When AgO2 (Pnnm) is calculated with r²SCAN, the E_hull (compound itself excluded from the hull) is 133 meV per atom. When YB6 (Pm-3m) is calculated with GGA-PBEsol, the calculated band gap is 0.00 eV. We ran r²SCAN on Li2LaCd (Fm-3m) and found that its average volume per atom is 23.3 A^3/atom. We ran r²SCAN on Zr2Ni12P7 (P-6) and found that its enthalpy of formation is -0.78 eV/atom. We ran a learned potential, quasi-harmonic to first order, on a structure that the potential relaxed and DFT didn't on Ca2MgNi3N3 (C2/c) and found that its mean linear thermal expansivity at 300 K calculated with a machine-learned force field (MLFF) is 9.4 ×10⁻⁶ K⁻¹, its MLIP-predicted mean CLTE, 300 K to 1000 K is 10.8 ×10⁻⁶ K⁻¹, its average Grüneisen parameter at 300 K from a machine-learning potential is 1.18 and its thermal pressure coefficient αK_T at 300 K (MLIP) is 2.84 MPa/K. When Ca4Ni5N5 (P4/m) is calculated with r²SCAN+rVV10, the crystallographic density Dx is 3.93 g/cm^3, the energy of cohesion is 4.59 eV/atom and the density of states at the Fermi level is 0.397 per eV per atom. When AgScF6 (P-1) is calculated with r²SCAN+rVV10, the net magnetic moment μ is 0.00 μB/atom. When orthorhombic CsAgCl2 is calculated with HSE, the calculated minimum direct band gap is 4.18 eV. We ran optB88-vdW on demicheleite-(Cl) (BiSCl) (Pnma) and found that its crystallographic density Dx is 5.84 g/cm^3. Measurements on BiSCl (Pnma) find a density of 6.04 g/cm³ (298 K, X-ray). When PbBrF (Pnma) is calculated with r²SCAN+rVV10, the enthalpy of formation is -1.86 eV/atom. We ran r²SCAN on ZrF3 (P4/ncc) and found that its crystallographic density Dx is 5.19 g/cm^3 and its energy of cohesion is 5.80 eV/atom. When ZrF3 (phase not stated) is measured, the density is 4.26 g/cm³. We ran r²SCAN on Li2Cd3SiAs4 (I-42m) and found that its crystallographic density Dx is 5.07 g/cm^3, its E_hull (compound itself excluded from the hull) is 17 meV per atom and its energy of cohesion is 2.67 eV/atom.